Task: estimate the r²SCAN result for Ni₄Fe₈Ce [#12].
Answer: maximum atomic magnetic moment μ_max 2.96 μ_B, saturation magnetization 1.63 T and spin polarization ratio at the Fermi energy (absolute value) 44 %

Task: estimate the r²SCAN result for Ni2CuGa [I4/mmm] (no spin).
Answer: mass density 9.20 g/cc, cohesive energy of the solid 4.27 eV per atom and N(E_F) 0.30 per eV per atom

Q: What does r²SCAN give for Ni₁₂GdB₆ [#166]?
A: The ΔE_f is -0.39 eV per atom.

Task: estimate the PBE result for BaTeS₂ [#113].
Answer: V/N 27.6 Å3/atom

Task: estimate the r²SCAN result for BaAl2O4 [Imm2].
Answer: shear modulus of elasticity 49.7 GPa and Young's modulus E 125 GPa

Q: What does r2SCAN+rVV10 give for Be₃K₂SiAs₄ [#8]?
A: The ΔE_f is -0.44 eV per atom.

Q: What does rev-vdW-DF2 give for C₄S₄Cl₂ [#1]?
A: The net magnetization is 0.00 μB per atom.

Q: What does DD-RSH-CAM with spin-orbit coupling give for CaAl2Se4 [Cccm]?
A: The theoretical DD-RSH-CAM minimum direct gap minus fundamental gap is 0.17 eV.

Task: estimate the r2SCAN+rVV10 result for KH₂F₃ [#152].
Answer: V/N 14.3 Å3/atom

Task: estimate the r²SCAN result for Th2BeSiC [R3m] (no spin).
Answer: shear modulus of elasticity 86 GPa and Young's modulus E 210 GPa

Q: What does r²SCAN give for TaHf₃B₄ [#25]?
A: The net magnetization is 0.00 μB per atom.

Q: What does r²SCAN give for MnScC₂ [#194]?
A: The ΔE_f is -0.38 eV per atom.